According to HSE06, interstitial N in zinc-blende InP (space group F-43m) (neutral, 1 unpaired electron) (remark: from a small supercell, whose images affect the defect strongly) has a shortest N–P interatomic distance of 1.61 angstrom and a N-In bond length (2 nearest In atoms) of 2.16 angstrom.